Compound; Case; Functional; Remark; Result
the reactant complex of the gas-phase protolysis TaF5 + PH3 → Ta(PH2)F4 + HF; singlet; ωB97X-D3(BJ); -; "H-F bond distance (bond that forms during the reaction) 3.21 Å; Mayer bond index of the H-F bond that the reaction creates 0.00"
the product complex of the gas-phase protolysis ReF6 + (CH3)2NNH2 → Re(CH3N(CH3)NH)F5 + HF; doublet; ωB97X-D3(BJ); -; "H-F bond distance (bond that forms during the reaction) 0.95 Å; Mayer bond index of the H-F bond that the reaction creates 0.89"
post-reactive complex in the gas-phase reaction of ReF6 with N2H4 to give Re(NH2NH)F5 and HF; doublet; ωB97X-D3(BJ); spin-contaminated; "H-F bond distance (bond that forms during the reaction) 0.95 Å; Mayer bond index of the H-F bond that the reaction creates 0.90"
the transition state of the gas-phase protolysis Rh(CH3O)F5 + CH3OH → Rh(CH3O)2F4 + HF; quartet path; ωB97X-D3(BJ); -; "d(H–F) of the forming bond 0.94 Å; Mayer bond index for the forming H-F bond 0.91"
prereaction complex for gas-phase formation of In(NH2)3 and HF from In(NH2)2F and NH3 by protonolysis; singlet; ωB97X-D3(BJ); -; "H-F bond distance (bond that forms during the reaction) 2.60 Å; Mayer bond index of the H-F bond that the reaction creates 0.00"
saddle point for the gas-phase Mo(CH3O)2F4 + CH3OH → Mo(CH3O)3F3 + HF protonolysis reaction; singlet path; ωB97X-D3(BJ); -; "d(H–F) of the forming bond 1.11 Å; Mayer bond index for the forming H-F bond 0.55"
product complex for the gas-phase silylation reaction MoOF4 + SiH2Cl2 → MoO(SiHCl2)F3 + HF; singlet; ωB97X-D3(BJ); -; "H-F bond distance (bond that forms during the reaction) 0.95 Å; Mayer bond index of the H-F bond that the reaction creates 0.87"
intermediate of the proton-transfer (protolysis) reaction IrClF5 + HCl → IrCl2F4 + HF in the gas phase; quartet, whose only reacting bonds are the old Ir-F and the new H-F; ωB97X-D3(BJ); -; "H-F bond distance (bond that forms during the reaction) 0.98 Å; Mayer bond index of the H-F bond that the reaction creates 0.77"
saddle point for the gas-phase AlF3 + PH3 → Al(PH2)F2 + HF protonolysis reaction; singlet path; ωB97X-D3(BJ); -; "d(H–F) of the forming bond 1.11 Å; Mayer bond index for the forming H-F bond 0.52"